Simulation summary

DFT (r2SCAN) predicts that HfZr$_{2}$ (P-62m) has a wavelength at the reflectance minimum of 720 nm and a reflectance at the dip of 58 %.

r2SCAN+U gives Tl2InPuCl6 (P21/c) a hull distance of 41 meV/atom and a D$_{calc}$ of 4.98 g cm⁻³.

DFT (r2SCAN) gives Dy$_{2}$Ni$_{2}$In (Cmmm) a plasma energy ħω_p of 4.43 eV, a root-mean-square Fermi velocity of 5.40 ×10⁵ m/s, a ρ$_{0λ}$ product of 14.3 ×10⁻¹⁶ Ω m², a minimum plasma frequency of 2.75 eV, a maximum Drude plasma frequency of 5.29 eV and a product of resistivity and electron mean free path along the most favourable axis of 10.1 ×10⁻¹⁶ Ω m².

r2SCAN+U+rVV10 predicts that RbMnI$_{2}$Br (I4cm) has an electron eff. mass (ab plane) of 0.95 m_e and an electron mass parallel to the c-axis of 1.6 m_e.

In the lab, GeTe (amorphous) shows an optical gap of 0.7 eV (298 K, Tauc extrapolation, optical absorption). GW (G0W0@r2SCAN) predicts that GeTe (Pnma) has a calculated minimum direct energy gap of 1.00 eV, a Z(VBM) of 0.77, a CBM quasiparticle weight Z of 0.77, a calculated energy gap including spin-orbit interaction of 0.63 eV and a calculated spin-orbit-corrected direct band-gap energy of 0.95 eV.

DFT (r2SCAN) gives NaLi2AsS4 (Pmn21) a density-of-states mass of conduction electrons of 2.1 m_e, a 300 K effective density of conduction-band states N$_{C}$ of 7.8e+19 per cm³, an energy distance from the lowest conduction band to the next of 0.00 eV, an effective hole mass of 1.5 m_e, a hole density-of-states effective mass of 1.6 m_e and an effective DOS N$_{v}$ (T = 300 K) of 4.8e+19 per cm³.

hybrid DFT (HSE06) gives Cs$_{2}$PtSe$_{2}$ (Immm) a calculated energy gap of 2.03 eV.

DFT (r2SCAN) predicts that LaY$_{2}$Pd$_{2}$AgIn$_{3}$ (Amm2) has a ρ × λ (worst axis) of 36.7 ×10⁻¹⁶ Ω m².